First-principles data

compound  space group  functional  linear dichroism in Be K-edge XAS [Mb]  BSE core-exciton binding energy of the first Be K-edge peak [eV]
BeAl2S4  I-42m, #121  BSE on r²SCAN  11.18  0.1